* baddeleyite-type hafnium oxide, Au interstitial defect (Auᵢ), charge +2, spin 1/2, about Ci symmetry, nucleus: Hf with 7 O at 2.02 to 2.26 Å and 1 Au at 2.61 Å, 2.61 Å from the atom with the most spin, mean of 2 alike: r²SCAN on HSE06 geometries (remark: hardly checked against measurements for such a metal; this charge is never the stable one; the isotropic part lacks core polarization) isotropic ¹⁷⁷Hf hyperfine coupling a -7.84 MHz, axial ¹⁷⁷Hf hyperfine coupling b (A∥ = a + 2b) -0.48 MHz